Computed values

Calculations on the point defect $\mathrm{Cl_{I}}$ in monoclinic KHBrI [Pm] (1 of 8 replaced) with r²SCAN+D4 (remark: doubtful: it includes the strain energy of another functional's geometry) yield a substitution energy of -0.76 eV. With GGA-PBEsol, we obtain for Zr4Ti4CuAg3 [I4mm] a bulk modulus of 119 GPa. With rev-vdW-DF2, we obtain for the point defect $\mathrm{Vac_{Sb}}^{×}$ in tetragonal tantalum niobium antimonide (Ta$_{2}$NbSb) [P4$_{2}$/mmc] (32 atoms per supercell) a density of states within about 0.4 eV of the Fermi level of 0.870 states/eV per atom. Calculations on the point defect $\mathrm{Vac_{Y}}^{×}$ in tetragonal Ca$_{3}$Y intermetallic [P4/nmm] (Ca-rich limit, 32-atom supercell) with GGA-PBEsol yield a formation energy of 2.14 eV. Calculations on the (110) facet of cubic TiV$_{2}$Mo intermetallic [Fm$\bar{3}$m] (t$_{film}$ = 6.5 Å) with HSEsol yield a work function of 4.73 eV. Calculations on the point defect $\mathrm{Ir_{Co}}^{×}$ (site 2 of 2) in hexagonal IrCo$_{6}$Ni intermetallic [P$\bar{6}$m2] (24 atoms per supercell, pure elements as reference) with HSE06 (remark: doubtful: it includes the strain energy of another functional's geometry) yield a formation energy of -0.34 eV. With r²SCAN, we obtain for a (11$\bar{2}$0)-oriented rhombohedral TlLaSSe surface [R3m] (t$_{film}$ = 10.7 Å) a surface energy of 0.63 J/m2. With HSE06, we obtain for Ta substituting for W in WMo2Al [P42/mmc] (1 in 8) a substitution energy of -0.37 eV.